Computed values

* Nb3Br8 in P-3m1, sheet, 1 layer: r²SCAN+D3(BJ) mean distance to the closest neighbouring atom 2.629 Å, thickness excluding van der Waals radii 3.752 Å, lattice parameter a 7.092 Å
* Nb₃Ni₅Sb₅ in C2, No. 5, neutral Ni-on-Nb antisite defect (site 2 of 2), relative to the pure elements, supercell of 26 atoms: DFT-LDA (remark: doubtful: it includes the strain energy of another functional's geometry) energy of formation 2.78 eV
* MoCo3Al2 in P4/mmm, (101) surface, 10.5 Å film: hybrid DFT (HSE06) D(E) averaged from about 0.2 eV below to about 0.2 eV above E_F 0.259 states/eV per atom
* RbLuPo₂ in R3̄m, No. 166: LC-ωPBE volume per atom 38.1 Å3/atom
* InGaZnO₄ in R3m, No. 160, Re at the Ga position, site fraction 1/4: r²SCAN+D3(BJ)-ATM total spin magnetic moment of the cell 3.975 μ_B
* rhombohedral NdOF in R-3m, (11-20) surface, 3.9 Å film: MACE-MPA-0 (machine-learned potential) γ_surf 0.84 J/m2
* MnGaSn(001) surface in I4/mmm, No. 139, 6.1 Å thick layer: DFT (PBEsol) (remark: doubtful) D(E) averaged from about 0.2 eV below to about 0.2 eV above E_F 0.920 states/eV per atom, near-E_F spin polarization 4.27 %
* MgZn7O8 in R3m, Ni substituting for Zn (site 4 of 7), 1 in 21: r²SCAN+rVV10 substitution energy E_sub 1.75 eV
* Ag₃Au₅Sn₈ in C2/m, No. 12: DFT (PBEsol) ΔH_f -0.15 eV atom⁻¹
* Rb₄BeP₂, (112̄0) thin film, ~9 Å thick, indexed on the ordered crystal's axes: hybrid DFT (HSE06) CBM depth below vacuum 1.95 eV
* PrFeSi in P4/nmm, No. 129: DFT (PBEsol) total magnetic moment per atom 0.62 μB per atom
* high-temperature BaSiO₃: DFT (r2SCAN) calculated bandgap 5.36 eV
* HfZrTi₂Te₈ in C2/m, No. 12: rev-vdW-DF2 volume per atom 28.1 Å3/atom
* ZnGa₂O₄ in I4₁/amd, No. 141, Pd at the Ga position, site fraction 1/8: hybrid DFT (HSE06) (remark: doubtful) calculated maximum bandgap in the neighbourhood of the Fermi energy 1.511 eV
* MnAt₂ in C2/m, No. 12: hybrid DFT (HSE06) calculated maximum bandgap in the neighbourhood of the Fermi energy 2.765 eV, calculated gap between the highest occupied and lowest unoccupied levels 2.765 eV, maximum atom-resolved spin moment 4.703 μ_B
* CoPdNi in P3m1, No. 156, Au at the Pd position (site 1 of 4), 8.33% Au doping: DFT (PBEsol) D(E) averaged from about 0.4 eV below to about 0.4 eV above E_F 1.193 states/eV per atom, near-E_F spin polarization -61.44 %, total spin magnetic moment of the cell 32.25 μ_B, maximum atom-resolved spin moment 1.842 μ_B
* Pt₁₆Au₂Ag₉ in C2/m, No. 12, well-separated dopants: HISS D(E) averaged from about 0.4 eV below to about 0.4 eV above E_F 0.479 states/eV per atom
* Na₂MgAlF₇ in Imma, No. 74, Cl at the F position (next to 1 Al), site fraction 1/28: r²SCAN+D3(BJ)-ATM (remark: doubtful: it includes the strain energy of another functional's geometry) substitution energy E_sub 2.56 eV
* La₃Co(001) surface in Pnma, No. 62, 16.2 Å thick layer: AM05 workfunction 1.56 eV
* ordered CdS₀.₆Te₀.₄(112̄0) surface in R3m, No. 160, 8.6 Å thick layer: DFT-LDA calculated bandgap 1.26 eV; vs lab value: CdS0.6Te0.4 (alloy): optical gap 1.54 eV (film, direct allowed transition, Tauc plot)
* Ni₂SeTe₂(001) surface in P1̄, No. 2, 5.0 Å thick layer: hybrid DFT (HSE06) D(E) averaged from about 0.2 eV below to about 0.2 eV above E_F 0.565 states/eV per atom
* AuSn(110) surface in P4/mmm, No. 123, 14.6 Å thick layer: DFT (r2SCAN) mean distance to the closest neighbouring atom 2.965 Å, distance between the top and bottom atomic planes of the slab 12.53 Å, smallest interatomic separation 2.938 Å
* Sr₂Pd₄GeBi₃ in P4̄m2, No. 115, neutral Pd-on-Bi antisite defect (4-fold site), 30-atom supercell: SCAN D(E) averaged from about 0.4 eV below to about 0.4 eV above E_F 0.501 states/eV per atom
* Zr₅Ga₂C₃ in C2/m, No. 12, Al at the Ga position, site fraction 1/6: DFT (r2SCAN) lattice parameter a 5.782 Å, cell parameter along the b axis 3.338 Å, c 17.00 Å, average distance from the dopant site to its 12 nearest neighbors 3.175 Å, ΔV/V (per-atom volumes) 0.361 %